Mn₂SnVO₆ (P1) by r²SCAN+U => calculated density 5.49 g/cc
ordered ZrBr₀.₅Cl₁.₅ (R3m) by HSEsol => net spin moment 0.00 μB/atom